Task: estimate the ωB97M-V//ωB97X-D3(BJ) result for gaseous CdBr (name: cadmium monobromide).
Answer: energy change of the cation on relaxation from the neutral geometry -0.08 eV and ΔE_relax (anion, neutral geometry → anion geometry) -0.26 eV

Q: What does ωB97M-V//ωB97X-D3(BJ) give for gaseous N2F4 (name: tetrafluorohydrazine)?
A: The energy change of the cation on relaxation from the neutral geometry is -1.31 eV.

Task: estimate the ωB97M-V//ωB97X-D3(BJ) result for gaseous ZrCl3(NMe2) (name: trichloro(dimethylamido)zirconium) (remark: a structure keeps a stray imaginary mode).
Answer: energy change of the cation on relaxation from the neutral geometry -0.62 eV

Q: What does ωB97M-V//ωB97X-D3(BJ) give for gaseous SiF2(OSiH3) (name: difluoro(siloxo)silicon)?
A: The energy change of the cation on relaxation from the neutral geometry is -1.75 eV and the ΔE_relax (anion, neutral geometry → anion geometry) is -0.90 eV.

Task: estimate the ωB97M-V//ωB97X-D3(BJ) result for gaseous ZnMe(iBu) (name: isobutyl(methyl)zinc).
Answer: energy change of the cation on relaxation from the neutral geometry -0.51 eV

Q: What does ωB97M-V//ωB97X-D3(BJ) give for gaseous Ru(PhEt) (name: (ethylbenzene)ruthenium)?
A: The energy change of the cation on relaxation from the neutral geometry is -0.13 eV and the ΔE_relax (anion, neutral geometry → anion geometry) is 0.00 eV.

Q: What does ωB97M-V//ωB97X-D3(BJ) give for gaseous WF(OH) (name: fluoro(hydroxo)tungsten) (remark: a ground state's spin is unsure)?
A: The energy change of the cation on relaxation from the neutral geometry is -0.06 eV and the ΔE_relax (anion, neutral geometry → anion geometry) is -0.49 eV.

Task: estimate the ωB97M-V//ωB97X-D3(BJ) result for gaseous SiCl(NH2) (name: amidochlorosilicon).
Answer: energy change of the cation on relaxation from the neutral geometry -0.52 eV